Calculated properties

[r²SCAN] GeTe (germanium monotelluride) (space group No. 160), polar rhombohedral phase, uniaxial tensile stress along [2-1-13], lateral stresses relaxed: distance between the Ge-Te neighbours that the load stretches most (at 0% tensile strain) = 3.297 Å, distance between the Ge-Te neighbours that the load stretches most (at 1% tensile strain) = 3.326 Å, distance between the Ge-Te neighbours that the load stretches most (at 2.5% tensile strain) = 3.373 Å, distance between the Ge-Te neighbours that the load stretches most (at 5% tensile strain) = 3.456 Å, distance between the Ge-Te neighbours that the load stretches most (at 7.5% tensile strain) = 3.535 Å, distance between the Ge-Te neighbours that the load stretches most (at 8.8% tensile strain) = 3.568 Å